Compound & Symmetry & Method & Result \\
\hline
C$_{13}$H$_{11}$N$_3$O$_3$S & C2, No. 5 & r²SCAN+rVV10 shifted to the HSE06 gap & refractive index at 589 nm in a direction 30° from the a axis 1.80; refractive index at 589 nm at 40° to the c axis 2.19; real part of the refractive index for E ∥ b at 589 nm 2.46 \\
Ag$_2$As$_2$K$_3$Na & Pm, No. 6 & r²SCAN+rVV10 shifted to the HSE06 gap & refractive index at 589 nm at 36° to the c axis 2.90; refractive index at 589 nm in a direction 48° from the a axis 3.62; real part of the refractive index for E ∥ b at 589 nm 4.36 \\
Cl$_6$MgNi$_2$ & C2/m, No. 12 & r²SCAN+U+rVV10 shifted to the HSE06 gap & refractive index at 589 nm in a direction 28° from the a axis 1.84; refractive index at 589 nm at 44° to the c axis 1.90; real part of the refractive index for E ∥ b at 589 nm 1.90 \\
Dy$_2$N$_3$Tm & P$\bar{3}$m1, No. 164 & r²SCAN shifted to the HSE06 gap & n$_o$(589 nm) 2.97; refractive index n$_c$ at 589 nm 2.96 \\
BaBr$_8$In$_2$U & P2/m, No. 10 & r²SCAN+U shifted to the HSE06 gap & refractive index at 589 nm at 32° to the c axis 1.93; real part of the refractive index for E ∥ b at 589 nm 1.97; refractive index at 589 nm in a direction 36° from the a axis 2.11 \\
ClHNiO & R3m, No. 160 & r²SCAN+U+rVV10 shifted to the HSE06 gap & n$_o$(589 nm) 1.90; refractive index n$_c$ at 589 nm 1.88 \\
RbCdRuCl6 & C2 & r²SCAN+rVV10 shifted to the HSE06 gap & RI (589 nm, ⊥ bc plane) 1.85; refractive index n$_c$ at 589 nm 2.07; real part of the refractive index for E ∥ b at 589 nm 2.20 \\
AgAl$_2$Cl$_5$O & Pbca, No. 61 & r²SCAN shifted to the HSE06 gap & index of refraction along a at a wavelength of 589 nm 1.65; real part of the refractive index for E ∥ b at 589 nm 1.67; refractive index n$_c$ at 589 nm 1.66 \\